When Ta<sub>3</sub>Cr<sub>2</sub>Rh intermetallic (No. 123) is calculated with r²SCAN, the formation energy is -0.1 eV per atom.
We ran r²SCAN on lanthanum lutetium oxide (LaLuO<sub>3</sub>) (No. 156) and found that its formation energy is -3.7 eV per atom.
When Cs<sub>2</sub>MgZnAg<sub>2</sub>S<sub>4</sub> (No. 21) is calculated with HSE, the formation energy is -1.0 eV per atom.
When MgZnPb (P63/mmc) is calculated with GGA-PBEsol, the formation energy is 0.1 eV per atom.
We ran r²SCAN on nickel chromium aluminum oxide (Ni<sub>2</sub>CrAl<sub>3</sub>O<sub>8</sub>) (No. 166) and found that its formation energy is -2.5 eV per atom.
When BaVO3 (Pm-3m) is calculated with SCAN (remark: doubtful: it includes the strain energy of another functional's geometry), the formation energy is -3.0 eV per atom.
We ran rSCAN on GaAl<sub>2</sub>Bi<sub>3</sub> intermetallic (No. 156) and found that its formation energy is 0.0 eV per atom.
We ran r²SCAN on Ba<sub>2</sub>Pd<sub>6</sub>GeAs (No. 166) and found that its formation energy is -0.7 eV per atom.
When NaAgTa2N4 (C2) (C2 order) is calculated with optPBE-vdW (remark: doubtful: it includes the strain energy of another functional's geometry), the formation energy is -0.8 eV per atom.
We ran SCAN on tantalum niobium vanadium oxide (Ta<sub>2</sub>NbVO<sub>10</sub>) (No. 8) (remark: doubtful: it includes the strain energy of another functional's geometry) and found that its formation energy is -2.8 eV per atom.
We ran GGA-PBEsol on rubidium mercury selenide (Rb<sub>2</sub>HgSe<sub>2</sub>) (No. 12) and found that its formation energy is -0.8 eV per atom.
We ran r²SCAN on barium yttrium bismuth oxide (Ba<sub>4</sub>YBiO<sub>8</sub>) (No. 65) and found that its formation energy is -2.8 eV per atom.
We ran GGA-PBEsol on lead mercury selenide (PbHgSe<sub>2</sub>) (No. 156) and found that its formation energy is -0.3 eV per atom.
We ran MACE-MPA-0 (machine-learned potential) on Hg4PbSe2Te3 (R3m) and found that its formation energy is -0.2 eV per atom.
We ran GGA-PBEsol on K2CuAuCl6 (I4/mmm) and found that its formation energy is -1.1 eV per atom.
When rhenium telluride (ReTe<sub>2</sub>) (No. 187) is calculated with r2SCAN+rVV10 (remark: doubtful: two programs disagree under rev-vdW-DF2), the formation energy is 0.2 eV per atom.
When Pd<sub>4</sub>Cu<sub>3</sub>Sn intermetallic (No. 139) is calculated with r²SCAN, the formation energy is -0.3 eV per atom.
We ran HSE on Au4In (Imma) (remark: doubtful: it includes the strain energy of another functional's geometry) and found that its formation energy is -0.1 eV per atom.
When cubic perovskite AgZnF<sub>3</sub> is calculated with r²SCAN, the formation energy is -2.0 eV per atom.
When V3Cr3Ge2 (R32) is calculated with revTPSS (remark: doubtful: it includes the strain energy of another functional's geometry), the formation energy is -0.4 eV per atom.
We ran mBEEF on tantalum zinc thallium carbide (Ta<sub>4</sub>ZnTlC<sub>2</sub>) (No. 187) (remark: doubtful: it includes the strain energy of another functional's geometry) and found that its formation energy is -0.3 eV per atom.
We ran HSE on CdGa<sub>2</sub>AsPO<sub>7</sub> (No. 146) and found that its formation energy is -1.6 eV per atom.
When nickel silicide (NiSi) (No. 5) is calculated with GGA-PBEsol, the formation energy is -0.4 eV per atom. When NiSi (Pnma) is measured, the formation enthalpy is -85.9 kJ/mol.
When Sc5NbRu8In2 (P2/m) is calculated with optB86b-vdW (remark: doubtful: it includes the strain energy of another functional's geometry), the formation energy is -0.4 eV per atom.
We ran MACE-MPA-0 (machine-learned potential) on RhRu<sub>7</sub> intermetallic (No. 225) and found that its formation energy is 0.1 eV per atom.
When SnGa<sub>2</sub>GeP<sub>4</sub> (No. 42) is calculated with LAK (remark: doubtful: it includes the strain energy of another functional's geometry), the formation energy is -0.1 eV per atom.
When titanium niobium ruthenium nitride (Ti<sub>2</sub>NbRuN<sub>4</sub>) (No. 187) is calculated with PET-OMat-S (machine-learned potential), the formation energy is -0.9 eV per atom.
When Ni<sub>8</sub>As<sub>2</sub>P (No. 12) is calculated with r²SCAN, the formation energy is -0.3 eV per atom.
We ran HSE on MgLi<sub>8</sub> intermetallic (No. 139) and found that its formation energy is 0.0 eV per atom.
We ran r²SCAN on Ba<sub>2</sub>TlO<sub>3</sub>F (No. 129) and found that its formation energy is -2.4 eV per atom.
We ran PET-OMat-S (machine-learned potential) on niobium carbide (NbC) (No. 71) and found that its formation energy is -0.5 eV per atom. When NbC (cubic, Fm-3m) is measured, the formation enthalpy is -138.1 kJ/mol (298 K).
We ran vdW-DF-C09 on Ti<sub>5</sub>In intermetallic (No. 65) (remark: doubtful: it includes the strain energy of another functional's geometry) and found that its formation energy is -0.1 eV per atom.